Simulation summary

calcium ruthenium trioxide (CaRuO3) (space group Pnma)
functional: DFT (LDA)
58.4 nm reflectivity calculated with time-dependent DFT: 7.2 %
30.4 nm reflectivity calculated with time-dependent DFT: 3.21 %
TD-DFT optical penetration depth δ_p at λ = 58.4 nm: 8.3 nm
TD-DFT optical penetration depth δ_p at λ = 30.4 nm: 11.9 nm

rocksalt stannous telluride
functional: DFT-r2SCAN
58.4 nm reflectivity calculated with time-dependent DFT: 1.4 %
30.4 nm reflectivity calculated with time-dependent DFT: 0.09 %
TD-DFT optical penetration depth δ_p at λ = 58.4 nm: 54.4 nm
TD-DFT optical penetration depth δ_p at λ = 30.4 nm: 40.8 nm

ScIr2B2 (space group Fddd)
functional: DFT-r2SCAN
58.4 nm reflectivity calculated with time-dependent DFT: 15.1 %
30.4 nm reflectivity calculated with time-dependent DFT: 3.82 %
TD-DFT optical penetration depth δ_p at λ = 58.4 nm: 7.7 nm
TD-DFT optical penetration depth δ_p at λ = 30.4 nm: 10.0 nm

Mo5GaC2 (space group Immm)
functional: DFT (LDA)
58.4 nm reflectivity calculated with time-dependent DFT: 26.9 %
30.4 nm reflectivity calculated with time-dependent DFT: 2.83 %
TD-DFT optical penetration depth δ_p at λ = 58.4 nm: 6.8 nm
TD-DFT optical penetration depth δ_p at λ = 30.4 nm: 7.1 nm